Computed values

GW (G0W0 from HSE06) gives Sr2BiI [R-3m] a computed direct gap E_g,dir of 2.004 eV. WC predicts that C3GeSi3Sn [P3m1] has a DOS within ~0.4 eV of E_F of 0.127 states/eV per atom. GGA-PBEsol gives Co3Fe3Ni [I4mm] ((110)-plane biaxial strain: -1.2%) a DOS within ~0.2 eV of E_F of 1.002 states/eV per atom, a spin polarization ratio near the Fermi energy of -40.40 %, a largest local magnetic moment (spin contribution) of 2.473 μ_B, a strain energy of 1.983 meV atom⁻¹ and an average in-plane stress (σ_xx + σ_yy)/2 (tensile > 0) of -2.472 GPa. r²SCAN predicts that LaLuO3 (lanthanum lutetium oxide) [Imma] has a computed VBM–CBM gap of 4.12 eV. When LaLuO3 (perovskite, Pnma) is measured, the optical gap is 5.6 eV. rev-vdW-DF2 predicts that Br4CuIn [C2/m] has a cell volume per atom of 27.0 Å³/atom. MACE-MPA-0 (machine-learned potential) gives Co4GaPt4 [I4/mmm] a frequency of the lowest Γ-point optical mode (negative values denote imaginary frequencies) of 89.64 cm⁻¹. r²SCAN predicts that Zr3IrCoNiAl3 [P-6] has an enthalpy of formation of -0.76 eV atom⁻¹. SevenNet-l3i5 (machine-learned potential) predicts that CuS4Sn2Y [P2/m] has a cell volume per atom of 22.5 Å³/atom. MACE-MPA-0 (machine-learned potential) gives MgPt4PdSb [P4/mmm] (-0.75% biaxial strain in the (001) plane) a strain energy of 1.125 meV atom⁻¹ and an average in-plane stress (σ_xx + σ_yy)/2 (tensile > 0) of -1.424 GPa. WC gives As3Cs2Mg2P3Zn6 [C2] (C2 atomic arrangement with 67% mixed pairs) (remark: doubtful: it includes the strain energy of another functional's geometry) a configurational energy relative to the ordered C2 structure containing 73% unlike pairs of -0.160 meV atom⁻¹. HSE gives NiTa7 [Pm-3] a computed VBM–CBM gap of 0.00 eV. GGA-PBEsol gives CuLi2NiO4 [P2/m] a DOS within ~0.2 eV of E_F of 0.534 states/eV per atom, a spin polarization ratio near the Fermi energy of 2.67 % and a largest local magnetic moment (spin contribution) of 0.734 μ_B. EV93 predicts that cubic thallium manganese chloride (remark: doubtful) has an electron band mass of 2.55 m₀. HSE predicts that Fe3B (triiron boride) [Pnma] (remark: doubtful) has a cell volume per atom of 10.3 Å³/atom. r²SCAN+D3(BJ) predicts that Hf2S5Se3Zr2 [Pm] has a computed VBM–CBM gap of 0.79 eV. HSE predicts that Co2Ga2Sn [P-3m1] (remark: without LO-TO splitting) has a highest Γ-point phonon frequency of 268 cm⁻¹. LAK predicts that Ni3Pt5Si4 [I-42m] (I-42m atomic arrangement with 75% mixed pairs) (remark: doubtful: it includes the strain energy of another functional's geometry) has an enthalpy of formation of -0.62 eV atom⁻¹. MACE-MPA-0 (machine-learned potential) predicts that CoIr2Nb [Cmcm] has a cell volume per atom of 14.2 Å³/atom. GGA-PBEsol predicts that CoCr2Ge [P4/mmm] has a frequency of the lowest Γ-point optical mode (negative values denote imaginary frequencies) of 128.4 cm⁻¹. r²SCAN gives C4MoSi2Ta [P3m1] a cell volume per atom of 12.0 Å³/atom. TASK predicts that Rb2Sn2SbBi [P3m1] has an electron band mass of 0.11 m₀. HSE predicts that Al2In3N3Sb2 [Imm2] has a computed VBM–CBM gap of 0.00 eV. GGA-PBEsol gives Ca2Ge3LaPdPt2 [Amm2] an enthalpy of formation of -0.85 eV atom⁻¹. PET-OMat-S (machine-learned potential) predicts that Co2Ga2Ge [P-3m1] ((0001)-plane biaxial strain: -2%) has a cell volume per atom of 13.4 Å³/atom. r²SCAN predicts that AgScZn4 [P63mc] has a computed VBM–CBM gap of 0.00 eV. HSE gives PtRu [P4/mmm] (strained +1.12% in shear between [001] and [100]) a computed VBM–CBM gap of 0.00 eV. r²SCAN gives CaN2O8Zr [P-3] a density of 3.628 g/cc, a mean distance to the closest neighbouring atom of 1.532 Å, a lattice parameter a of 4.614 Å, a lattice constant c of 7.132 Å and an avg. NN distance at the Zr site (6 neighbors) of 2.088 Å. r²SCAN gives CoInRuV [P4mm] a compression modulus of 179 GPa. SevenNet-0 (machine-learned potential) predicts that MgZnSe2 [R3m] has a G_VRH of 19.03 GPa, a VRH-averaged elastic modulus E of 50.73 GPa, an elastic stiffness c11 of 80.75 GPa, an elastic stiffness c12 of 37.25 GPa, an elastic stiffness c13 of 31.91 GPa and an elastic stiffness c33 of 93.23 GPa. MS1 gives MgTi4Co5 [P4/mmm] (remark: doubtful) an enthalpy of formation of -0.50 eV atom⁻¹. BEEF-vdW gives AgCo4 [I4/m] (fixed RhCo4 cell) a DOS within ~0.2 eV of E_F of 0.914 states/eV per atom, a spin polarization ratio near the Fermi energy of -69.14 % and a largest local magnetic moment (spin contribution) of 1.629 μ_B. GGA-PBEsol predicts that Au2InSb [P21/m] (P21/m atomic arrangement with 40% mixed pairs) (remark: doubtful) has a DOS within ~0.4 eV of E_F of 0.380 states/eV per atom and a relative energy vs. Pm ordering of 8.203 meV atom⁻¹.